Computed values

A Cl atom (bonded to Mo, and to Si of the surface) of intact adsorbed MoOCl4 on surface of dried amorphous SiO2, with exposed Si atoms under strain and 1.4 free OH per square nanometre (θ = 0.69 nm⁻²) was studied in HSE06 ΔSCF on r2SCAN+rVV10 geometries (remark: not checked against measurements; one small patch, and a learned potential made the glass; the surface is metastable, as it has a lower form; at best metastable, as a reacted form is lower), where its core-level Cl 2p3/2 binding-energy shift (relative to Cl bonded to Mo in gaseous MoOCl4) equals 0.50 eV.
An interstitial ruthenium atom in hexagonal indium nitride was studied in HSE06 (remark: a lower state may be missing; a further charge may be stable; this method missed its lab check), where its highest stable charge equals 3 e and its lowest stable charge equals 0.00 e.
An In atom (bonded to 5 O; 3.74 Å from the defect) at an O vacancy (charge +2; the missing O was bonded to 1 In and 2 Ga; nearest metals In at 2.2 Å, Ga at 2.2 Å, Ga at 2.3 Å, In at 3.4 Å and Zn at 3.4 Å) in amorphous In-Ga-Zn oxide (In:Ga:Zn = 2:3:1) was studied in HSE06 on r2SCAN geometries (remark: such values missed their lab check, which had only other elements; a learned potential made the glass), where its quadrupole coupling C_Q of ¹¹⁵In equals 128 MHz.
CCHCHC(CH)CHC* dissociation into CCHCHCCHC* and CH* on Ru(0001) was studied in harmonic transition-state theory on rev-vdW-DF2 (remark: this method missed its lab check on barriers), where its log10 of the forward rate constant in s⁻¹ (200 °C) equals 7.0, its log10 of the forward rate constant in s⁻¹ (300 °C) equals 8.1, its log10 of the forward rate constant in s⁻¹ (400 °C) equals 9.0 and its log10 of the backward rate constant in s⁻¹ (300 °C, per site at unit coverages) equals 3.5.
Within r2SCAN+rVV10, the reaction GaCl2* + F* + SiCl4(g) → GaCl3* + SiFCl3(g) at a top Ga atom (originally bonded to 5 F) on GaF3(01-12) (5-fold-coordinated site) (periodic surface cell, 2.01 nm² in area) (remark: not checked against measurements; a state may be metastable) is found to have a reaction energy of the ligand's uptake of 0.20 eV.
A surface Hf atom (bonded to 6 O, and to O of the adsorbate; 1.8 Å below the adsorbate-free surface's top heavy atom) beside intact adsorbed H2O2 on hydroxylated m-HfO2(-111) slab with 2.3 singly coordinated and 2.3 bridge-bonded OH groups per nm² of surface (θ = 0.76 nm⁻²) was studied in PBEsol ΔSCF on r2SCAN+rVV10 geometries (remark: its lab check passed, but had no case like this; less sure for a transition metal in a compound), where its core-level Hf 4f7/2 binding-energy shift (relative to the substrate's own line) equals 0.10 eV.
Within transition-state theory on optB88-vdW//r2SCAN+rVV10, the reaction Hf(MeCp)2Me(OMe) → C14H19HfO* + H* (by C-H scission; Hf(MeCp)2Me(OMe) = methoxo(methyl)bis(methylcyclopentadienyl)hafnium) at a full inhibitor layer of acetic acid (bound by AcOH → C2H3O2* + ½ H2; 7.4 per nm²), less one molecule per cell, on bare W(110) (1.48 nm² cell, gas at 10 Pa) (remark: not checked against measurements; an unconfirmed saddle; with estimated vibrations) is found to have a Arrhenius activation energy of the reaction from the adsorbed state (250 °C) of 2.28 eV, a log10 of the rate constant of the reaction from the adsorbed state in s⁻¹ (250 °C) of -11.3 and a log10 of the reaction probability per collision (250 °C) of -24.0.
Within transition-state theory with Eckart tunneling on ωB97M-V//ωB97X-D3(BJ), the gas-phase reaction Al(CH3)3 + Si(OH)(OSiH3)3 → Al(OSi(OSiH3)3)(CH3)2 + CH4 (second reactant: a molecular model of a lone silanol; surface modeled: silica) (remark: not checked against measurements; overstated, as the saddle lies below the reactants) is found to have a log10 of the rate constant in cm³ molecule⁻¹ s⁻¹ (100 °C, high-pressure limit) of -12.9, a log10 of the rate constant in cm³ molecule⁻¹ s⁻¹ (200 °C, high-pressure limit) of -13.6, a log10 of the rate constant in cm³ molecule⁻¹ s⁻¹ (300 °C, high-pressure limit) of -14.1 and a log10 of the rate constant in cm³ molecule⁻¹ s⁻¹ (400 °C, high-pressure limit) of -14.3.
the gas-phase dissociation AlMeCl → AlMe + Cl was studied in PBE0-D3(BJ)//ωB97X-D3(BJ) (remark: not checked against measurements), where its bond dissociation energy at 0 K equals 3.73 eV.
the Y + Ba system (two neutral atoms in free space) (lowest-energy electronic solution found, head-on encounter, energy as E_CM) was studied in scalar-relativistic ωB97M-V (remark: not checked against measurements), where its distance of closest approach (at 1000 eV) equals 0.707 Å and its distance of closest approach (at 3000 eV) equals 0.503 Å.
Within harmonic transition-state theory on rev-vdW-DF2, H2O* + I* -> HI* + OH* on Mo (111) (remark: this method missed its lab check on barriers) is found to have a log10 of the forward rate constant in s⁻¹ (200 °C, per site at unit coverages) of -2.8, a log10 of the forward rate constant in s⁻¹ (300 °C, per site at unit coverages) of -0.2, a log10 of the forward rate constant in s⁻¹ (400 °C, per site at unit coverages) of 1.6 and a log10 of the backward rate constant in s⁻¹ (300 °C, per site at unit coverages) of 11.2.
Within RPBE//rev-vdW-DF2, the reaction TiF* + H* → Ti* + HF* on Si/Ti-terminated C54-TiSi2(131) (axes a < b < c) (remark: only an estimate, as no saddle converged) is found to have an activation barrier from the separately adsorbed reactants of 1.88 eV.
An O atom (bonded to 4 In; 2.97 Å from the defect) at interstitial H (charge -1; as H on metal; nearest metals In at 1.8 Å, In at 2.1 Å, Zn at 2.6 Å, Ga at 3.1 Å and In at 3.2 Å) in a-In–Ga–Zn–O with cation ratio In:Ga:Zn = 3:1:2 was studied in r2SCAN (remark: not checked against measurements; a learned potential made the glass; usually not the lowest form at this charge; without the cell's charged background, about 0.2 eV higher per unit of positive charge; with the core hole its sign may differ), where its initial-state O 1s binding-energy shift (relative to its element's mean in the defect-free film) equals 0.03 eV and its initial-state O 1s binding-energy shift (relative to the same atom without the defect) equals 0.20 eV.
Within r2SCAN, a defect pair of phosphorus on the silicon site and the silicon vacancy in β-silicon nitride (space group P63/m) (q = -3) is found to have a Bader charge of N (one atom 1.1 Å from the defect's centre) of -2.14 e, a Bader charge of N (one atom 1.8 Å from the defect's centre) of -2.23 e, a Bader charge of N (mean over 2 atoms 2.1 Å from the defect's centre) of -2.23 e, a Bader charge of Si (one atom 2.7 Å from the defect's centre) of 3.10 e, a Bader charge of N (one atom 3.0 Å from the defect's centre) of -2.23 e and a Bader charge of Si (mean over 2 atoms 3.0 Å from the defect's centre) of 3.08 e.
Within PBE0-D3(BJ)//ωB97X-D3(BJ), the gas-phase dissociation TiCp(NH2)3 → Ti(NH2)3 + Cp (remark: not checked against measurements) is found to have a bond dissociation energy at 0 K of 3.20 eV.
Within rev-vdW-DF2, the band of the C-H stretch of CH bonded to C and Si (2 modes per cell) at the reacting site after the step C2H2(g) → C2H2* (at the two atoms of one dimer (bare Si and bare Si)) on Si(001)-(2×1):H surface (termination intact outside the sites involved) (computational cell 2.4 nm² in area) (remark: not checked against measurements; the product may have lower forms) is found to have an infrared intensity (per cell, field normal to the surface) of 17 km/mol.
An In atom (bonded to 6 O; 3.41 Å from the defect) at interstitial H (charge +1; as a hydroxyl; nearest metals Ga at 2.3 Å, Ga at 2.5 Å, Ga at 2.5 Å, In at 2.6 Å and Zn at 3.0 Å) in a-In–Ga–Zn–O with cation ratio In:Ga:Zn = 2:2:1 was studied in HSE06 on r2SCAN geometries (remark: such values missed their lab check, which had only other elements; a learned potential made the glass), where its quadrupole coupling C_Q of ¹¹⁵In equals 162 MHz.
Within r2SCAN, a nitrogen-on-gallium antisite defect in α-gallium nitride (charge +1, C3v symmetry, local vibrational mode: the 4th highest of 5, in a phonon gap) is found to have a share of the mode's kinetic energy (on the defect's N) of 0.34, a share of the mode's kinetic energy (on a nearby N) of 0.28, a share of the mode's kinetic energy (on an N 1.51 Å from the defect's N) of 0.05, a share of the mode's kinetic energy (on an N 1.48 Å from the defect's N) of 0.05, a share of the mode's kinetic energy (on an N 1.49 Å from the defect's N) of 0.04 and an angle of the motion from the c axis (for the defect's N) of 3 degrees.
a N3≡Ga• dangling bond near the SiO2/GaN(1-100) interface (within GaN, 0.7 Å from interface no. 2) was studied in r2SCAN (remark: one site in one model; shallow levels aren't counted), where its stable charge with the Fermi level at the VBM of GaN equals 1 e and its stable charge with the Fermi level at the CBM of GaN equals 0.00 e.
rutile TiO2 with 1 Ti replaced by Hf in a supercell of 8 formula units (Cm phase, epitaxially strained in the (110) plane to match SnO2, ideal rutile parent axes ordered a ≤ b) was studied in PBEsol on r2SCAN+rVV10 geometries (remark: not checked against measurements; functionals give different space groups; for one orientation of the dopants), where its mean Born effective charge of O along a equals -2.84 e, its mean Born effective charge of O along b equals -2.84 e and its mean Born effective charge of O along c equals -3.20 e.
An O vacancy holding one H (charge 0; as H on metal; the missing O was bonded to 3 In and 1 Ga; nearest metals Ga at 1.9 Å, In at 2.6 Å, In at 2.6 Å, In at 3.2 Å and Ga at 3.2 Å) in reduced-density amorphous InGaZnO4 (ρ = 5.53 g cm⁻³) was studied in LAK on r2SCAN geometries (remark: not checked against measurements; a learned potential made the glass; this form is never the stable one in HSE06), where its standard deviation of the whole ESR pattern from In, Ga and H hyperfine splittings equals 475.7 mT, its standard deviation of the whole ESR pattern from In, Ga and H hyperfine splittings (without the nucleus that adds most) equals 4.8 mT and its participation ratio of the spin (as a share of a cell of about 170 atoms) equals 0.038.
[In(C3H4N2)(H2O)5]³⁺(aq) + C3H4N2(aq) ⇌ [In(C3H4N2)2(H2O)4]³⁺(aq) + H2O (ligand, in any protonation state: pyrazole) was studied in LC-ωPBE-D3(BJ)/SMD//B3LYP-D4 with no outer waters (remark: the same calculation in ωB97M-V/SMD missed its lab check; the method's mean absolute error on like measurements is 8.8 log units; a structure keeps a stray imaginary mode), where its log10 of the binding constant at 25 °C equals 4.1.
Si–Si bond scission by OH⁻ in water for the silicon model cluster SiH(OH)2–SiH3 (associative attack at 1 molar etchant, with 3 more water molecules included explicitly) was studied in ωB97M-V/SMD//B3LYP-D4 (remark: this method missed its lab check), where its Gibbs energy of the product complex relative to the separated reactants (25 °C) equals -127.7 kJ/mol.
Within ωB97M-V/SMD//B3LYP-D4 with no outer waters, the monocation [CoF(OH)(H2O)4]⁺ in water solution (singlet with an octahedral ligand arrangement) is found to have a Wiberg bond order from Co to F of 0.43, a Wiberg bond order from Co to hydroxide of 0.60, a lowest Wiberg bond order from Co to water of 0.23 and a highest Wiberg bond order from Co to water of 0.33.
The reaction pyridine → C5H4N* + H* (by C-H scission) on bare Cu(111) (0.88 nm² cell, gas at 10 Pa) was studied in transition-state theory on optB88-vdW//r2SCAN+rVV10 (remark: r2SCAN+rVV10 missed its lab check on sticking probabilities), where its Arrhenius activation energy of the reaction from the adsorbed state (250 °C) equals 1.10 eV, its log10 of the rate constant of the reaction from the adsorbed state in s⁻¹ (250 °C) equals 2.0, its log10 of the reverse rate constant in s⁻¹ (250 °C) equals 6.1 and its log10 of the reaction probability per collision (250 °C) equals -7.4.
Within r2SCAN, an O atom (bonded to 4 Zn; 3.36 Å from the defect) at interstitial H (charge -1; as H on metal; nearest metals Zn at 1.7 Å, Zn at 1.8 Å, Zn at 2.4 Å, Zn at 2.6 Å and Zn at 2.6 Å) in a-In–Ga–Zn–O with cation ratio In:Ga:Zn = 1:1:4 (remark: such values missed their lab check; a learned potential made the glass; usually not the lowest form at this charge) is found to have a quadrupole coupling C_Q of ¹⁷O of -2.59 MHz and a field-gradient asymmetry η of 0.52.
An added F atom (bonded to 1 Si at 1.62 Å; 2.2 Å into the Si from the interface) at a regular Si-Si bond with added 2 F (charge 0; 0.6 Å into the Si from the interface) in a stack of SiO2-covered Si(001) (model #3) was studied in HSE06 ΔSCF (remark: atoms' shifts narrowly missed their lab check; one small model of the interface; atoms move off their sites), where its core-level F 1s binding energy (from the valence band maximum of Si, calibrated to one measured line) equals 685.21 eV.
Within r2SCAN+rVV10//rev-vdW-DF2, the reaction ScCp2Cl(g) + 4 AlH3(N(CH3)3)(g) → Al3Sc(s) + AlCl(g) + 2 CpH(g) + 4 N(CH3)3(g) + 5 H2(g) (remark: this method missed its lab check, putting depositions too far uphill) is found to have an electronic reaction energy of 3.61 eV, a reaction free energy with each gas at 1 bar (200 °C) of -0.80 eV, a reaction free energy with each gas at 1 bar (300 °C) of -1.67 eV and a reaction free energy with each gas at 1 bar (400 °C) of -2.55 eV.
Within CCSD(T)//ωB97X-D3(BJ), the gas-phase bond fission of As(O)H yielding AsO + H (remark: not checked against measurements) is found to have a bond dissociation energy at 0 K of 2.50 eV.
Within r2SCAN, Pt on Hf's site in HfN (space group Fm-3m) (remark: not checked against measurements) is found to have a solution energy (against bulk Pt and bulk Hf) of 4.62 eV.
the aqueous cleavage of the Si-O bond of Si(OCH2CH3)3-OCH2CH3 by water (3 further explicit waters, in pure water, associative path) was studied in LC-ωPBE-D3(BJ)/SMD//B3LYP-D4 (remark: this method missed its lab check), where its Gibbs energy of the reactant complex relative to the separated reactants (25 °C) equals 16.5 kJ/mol, its Gibbs energy of the first transition state relative to the separated reactants (Si-O forms and 3 H transfers, 25 °C) equals 100.9 kJ/mol, its Gibbs energy of the first intermediate relative to the separated reactants (adduct, 25 °C) equals 57.8 kJ/mol, its Gibbs energy of the second intermediate relative to the separated reactants (adduct, 25 °C) equals 103.1 kJ/mol and its Gibbs energy of the product complex relative to the separated reactants (25 °C) equals 6.0 kJ/mol.
Ag on the Ru site at the Σ3 (112)[1-10] symmetric tilt grain boundary of CsCl-type RuAl (GB solute coverage = 4.59 atoms nm⁻²) was studied in r2SCAN + Landauer transport (remark: this method missed its lab check on pure metals' clean boundaries; the solute hardly binds there; the solute's site lies off the boundary plane; may not be converged), where its specific resistance added to the clean boundary's equals 0.289 fΩ m², its specific resistance equals 0.944 fΩ m², its mean electron reflection probability equals 56.3 % and its Landauer conductance per area equals 0.5969 ×10¹⁵ S/m².